With GGA-PBE, we obtain for Si$_2$GeC in No. 115 (remark: doubtful: it includes the strain energy of another functional's geometry) a mixing enthalpy with respect to F$\bar{4}$3m SiGe and F$\bar{4}$3m SiC of 428.8 meV/atom.

Calculations on Si$_4$Ge$_3$C in No. 215 with MACE-MPA-0 (machine-learned potential) yield a mixing enthalpy with respect to F$\bar{4}$3m SiGe and F$\bar{4}$3m SiC of 259.0 meV/atom.